Calculated properties

Task: estimate the PBE0-D3(BJ) result for the gas-phase reaction Hf(N(CH3)2)4 → Hf(CH3NCH2)(N(CH3)2)2 + HN(CH3)2 (remark: the same calculation in ωB97M-V missed its lab check on main-group barriers; the saddle lies below the separated products).
Answer: activation enthalpy at 298 K (one step) 145.0 kJ/mol and activation entropy at 298 K and 1 bar (one step) -16 J/(mol K)

Q: What does B2GP-PLYP-D3(BJ)//ωB97X-D3(BJ) give for the gas-phase dissociative electron attachment e⁻ + AsH(NMe2) → AsH⁻ + NMe2 (remark: not checked against measurements)?
A: The thermochemical threshold energy at 0 K is 1.41 eV.

Q: What does r²SCAN give for an O atom (bonded to 1 In, 1 Ga and 2 Zn; 2.78 Å from the defect) at an O vacancy holding one H (charge -1; as H on metal; the missing O was bonded to 1 Ga and 3 Zn; nearest metals Zn at 2.0 Å, Ga at 2.2 Å, Zn at 2.5 Å, Zn at 2.5 Å and Zn at 2.7 Å) in reduced-density amorphous InGaZnO₄ (ρ = 5.53 g cm⁻³) (remark: such values missed their lab check; a learned potential made the glass; it may ionize in a larger cell; metals trap two of the electrons, and in HSE06 such forms are almost never as stable as charge +1)?
A: The quadrupole coupling C_Q of ¹⁷O is 3.76 MHz and the field-gradient asymmetry η is 0.73.

Q: What does LAK give for an O vacancy in a stack of amorphous ZrO2 between TiN(001) electrodes (9.4 Å from the electrode's outer plane at interface 2, in the amorphous ZrO2, at a site bonded to 4 Zr, 8.6×10¹³ per cm²) (remark: one site in one model)?
A: The number of Bader electrons that the electrode gains from the defect is 0.24.

Q: What does r²SCAN give for wurtzite Al₀.₇₅Sc₀.₂₅N containing 8.33 at.% lanthanum relative to total cations (stress-free, one quasi-random Al32Sc12La4N48 cell, uniform polarization reversal through the layered hexagonal structure) (remark: the same calculation in r2SCAN+rVV10 missed its lab check; real films switch at far lower fields)?
A: The intrinsic coercive field from the path's steepest slope (forward) is 23.3 MV/cm and the intrinsic coercive field from the path's steepest slope (backward) is 23.1 MV/cm.

Task: estimate the HSE06 on r2SCAN geometries result for a Zn atom (bonded to 3 O; 3.28 Å from the defect) at interstitial H (charge +1; as a hydroxyl; nearest metals Zn at 2.3 Å, In at 2.6 Å, In at 2.8 Å, In at 2.9 Å and Zn at 3.2 Å) in amorphous In-Zn-O with In:Zn = 1:2 (remark: such values missed their lab check; a learned potential made the glass).
Answer: quadrupole coupling C_Q of ⁶⁷Zn 55.1 MHz

Q: What does transition-state theory on HSE06-D3(BJ)//r2SCAN+rVV10 give for the reaction N-H* + Ru(EtCp)(dmpd) → N-Ru(EtCp)* + Hdmpd (Ru(EtCp)(dmpd) = (2,4-dimethylpentadienyl)(ethylcyclopentadienyl)ruthenium) at a full inhibitor layer of butanal (bound by butanal → C4H8O*; 0.9 per nm²) on amorphous Si₃N₄ with surface densities of 4.3 NH₂ and 4.3 NH per nm² (1.16 nm² cell, gas at 10 Pa) (remark: not checked against measurements; crowded by its periodic images; from a constrained structure, not a true saddle; its edge-sharing tetrahedra may be unusually reactive; one patch of a glass that a learned potential made; the slab has a lower form; with estimated vibrations)?
A: The log10 of the net rate per site in s⁻¹, ignoring competing reactions (150 °C) is -8.5, the log10 of the net rate per site in s⁻¹, ignoring competing reactions (250 °C) is -7.0 and the log10 of the net rate per site in s⁻¹, ignoring competing reactions (350 °C) is -6.0.

Task: estimate the r²SCAN result for V_OH defect (one H inside an O vacancy) in a-In-Ga-Zn-O with In:Ga:Zn = 1:1:2 (remark: a learned potential made the glass; not checked against measurements; the RPA puts such levels lower in energy; some of its traps are shallow in r2SCAN, and may ionise in a larger cell).
Answer: standard deviation over sites of the transition level (+1/-1) 0.24 eV and standard deviation over sites of the transition level (+1/-1, after any downhill hop at each charge) 0.27 eV

Task: estimate the r2SCAN+rVV10 result for the etch step Cl2(g) → Cl (on the site's neighbour Si) + Cl (on the site's own Si), with the surface's Si-Si (the named bond) parted (the first reaction of Cl2 near the Si-Si dimer bond of (*O)(*Si)(*SiCl)SiCl; O inserted in one of its back bonds) on Si(100)(2×1) with two Cl atoms per dimer (one on each Si) (1.18 nm² cell).
Answer: Cl-Cl distance at the transition state (a bond that the reaction breaks) 2.14 Å

Task: estimate the PBEsol on rescaled r2SCAN geometries result for a freestanding nanowire (growth direction [10-10], diameter 0.65 nm) of WC (space group P-6m2, #187) (16 atoms per repeat, as W8C8) (remark: not checked against measurements).
Answer: excess energy over the bulk crystal (0 K) 1.752 eV/atom and excess energy per nominal surface area (0 K) 4.40 J/m²

Task: estimate the binary-encounter-Bethe (BEB) theory on Hartree-Fock orbitals with an ωB97M-V threshold result for gaseous Ti(NMe2)4 (name: tetrakis(dimethylamido)titanium (TDMAT)) (remark: not checked against measurements; Hartree-Fock's electronic state may differ from DFT's).
Answer: electron-impact ionization rate coefficient (Maxwellian electrons, kT = 2 eV) 1.5e-15 m³/s, electron-impact ionization rate coefficient (Maxwellian electrons, kT = 3 eV) 9e-15 m³/s, electron-impact ionization rate coefficient (Maxwellian electrons, kT = 5 eV) 4.9e-14 m³/s and electron-impact ionization rate coefficient (Maxwellian electrons, kT = 10 eV) 2.4e-13 m³/s

Q: What does r2SCAN molecular dynamics give for the Ge knock-on in ordered Si₀.₅Ge₀.₅ (space group F-43m, #216) (bonded to 4 Si, 144-atom cell at 0 K, kicked along [1 0.08 0.09], 55° from pointing at a bonded neighbour, on a line that passes 1.4 Å from the Si atom 4.4 Å ahead, one trajectory after a recoil of 20.6 eV)?
A: The number of vacant Ge sites left is 0.00, the number of vacant Si sites left is 1, the number of atoms left out of place (interstitial, shifted or on another element's site) is 2, the number of atoms that took a like atom's site is 1 and the final distance of the struck atom from its site is 5.4 Å.

Task: estimate the HSE06 on r2SCAN geometries result for an O atom (bonded to 1 In and 2 Ga at 1.80 to 2.17 Å) (the higher in coupling of 2 such) in non-crystalline In–Ga–Zn oxide with [In]:[Ga]:[Zn] = 2:2:1 (defect-free, quenched sample 3) (remark: such values missed their lab check; a learned potential made the glass).
Answer: quadrupole coupling C_Q of ¹⁷O 5.23 MHz

Task: estimate the optB88-vdW//rev-vdW-DF2 result for C₂H₄ on MnP-type RhSi(011), Si-terminated, in the b < a < c axis setting (remark: the same calculation in rev-vdW-DF2 missed its lab check on binding energies).
Answer: harmonic free energy of adsorption at 10 Pa (200 °C) 0.19 eV, harmonic free energy of adsorption at 10 Pa (300 °C) 0.45 eV and harmonic free energy of adsorption at 10 Pa (400 °C) 0.70 eV

Task: estimate the scalar-relativistic LDA result for a system of two uncharged P atoms in free space (lowest electronic state found, head-on collision, by centre-of-mass energy) (remark: not checked against measurements).
Answer: distance of closest approach (at 1 eV) 1.451 Å, distance of closest approach (at 3 eV) 1.412 Å, distance of closest approach (at 10 eV) 1.311 Å, distance of closest approach (at 30 eV) 1.145 Å, distance of closest approach (at 100 eV) 0.872 Å and distance of closest approach (at 300 eV) 0.624 Å

Task: estimate the r²SCAN result for a dangling bond on an N atom bonded to three Al, near the Al₂O₃–Al₀.₂₅Ga₀.₇₅N(0001) interface (1.1 Å into the Al0.25Ga0.75N from interface 2, the N face, (000-1), of Al0.25Ga0.75N against Al2O3, total charge 0, reaction: N• + H2 → N-H + H) (remark: one path at one site in one model; the H2 is bound to the site; the released atom ends up bonded, not free; not checked against measurements).
Answer: energy of the final state relative to the neutral dangling bond alone and H2 in the gas -0.15 eV and reaction energy from separated reactants to separated products -0.11 eV

Q: What does harmonic transition-state theory on r2SCAN+rVV10//rev-vdW-DF2 give for the reaction CH3C(CH3)N* → CH3CN* + CH3* on N/Ti-terminated TiN(100) (remark: the same calculation in rev-vdW-DF2 missed its lab check on barriers)?
A: The log10 of the forward rate constant in s⁻¹ (200 °C) is -2.1, the log10 of the forward rate constant in s⁻¹ (300 °C) is 0.5, the log10 of the forward rate constant in s⁻¹ (400 °C) is 2.3 and the log10 of the backward rate constant in s⁻¹ (300 °C, per site at unit coverages) is 5.0.

Task: estimate the r2SCAN-D4//ωB97X-D3(BJ) result for dissociative ionization of gaseous W(CO)₄(N₂) by electron impact to give W(CO)₃(N₂) + CO⁺ + 2 e⁻ (remark: not checked against measurements).
Answer: thermochemical threshold energy at 0 K 15.88 eV

Task: estimate the scalar-relativistic PBE0 result for the boron–cadmium neutral-atom pair in isolation (lowest electronic state found, head-on collision, by centre-of-mass energy) (remark: not checked against measurements).
Answer: distance of closest approach (at 1 eV) 1.805 Å, distance of closest approach (at 3 eV) 1.621 Å, distance of closest approach (at 10 eV) 1.344 Å, distance of closest approach (at 30 eV) 1.077 Å, distance of closest approach (at 100 eV) 0.812 Å and distance of closest approach (at 300 eV) 0.605 Å

Task: estimate the HSE06 (relaxed in HSE06) result for V_OH defect (one H inside an O vacancy) in a-In-Ga-Zn-O with In:Ga:Zn = 3:2:1 (23 sampled sites that can trap electrons, Fermi level at the conduction band minimum) (remark: a learned potential made the glass; not checked against measurements).
Answer: share of sites whose stable charge is +1 100 %

Q: What does scalar-relativistic r2SCAN give for the cobalt–rubidium neutral-atom pair in isolation (lowest electronic state found, positive if the Rb end is positive)?
A: The dipole moment (0.25 Å apart) is 4.93 D, the dipole moment (0.3 Å apart) is 2.84 D, the dipole moment (0.35 Å apart) is 1.43 D, the dipole moment (0.4 Å apart) is 3.36 D, the dipole moment (0.45 Å apart) is 3.47 D and the dipole moment (0.5 Å apart) is 1.38 D.

Task: estimate the r2SCAN+rVV10 result for Ge-substituted Hf₀.₅Zr₀.₅O₂ in the antipolar orthorhombic Pbca structure (6.25% of cation sites) with uncompensated vacancies on 1.56% of the O sublattice (stress-free, one quasi-random Hf15Zr15Ge2O63 cell).
Answer: volume per cation site 33.18 Å³

Q: What does rev-vdW-DF2 give for Al(EtCp)(CH3)2 adsorbed on Al/Ir-terminated IrAl(110) (remark: this method missed its lab check)?
A: The adsorption energy (negative if bound) is -3.16 eV and the formation energy (against Al(s), CH4(g) and H2(g)) is 5.04 eV.

Q: What does ωB97M-V//ωB97X-D3(BJ) give for the gas-phase dissociation Pt(CO)2(NCMe) → Pt(CO)2 + MeCN (NCMe: acetonitrile) (remark: not checked against measurements)?
A: The bond dissociation energy at 0 K is 0.36 eV.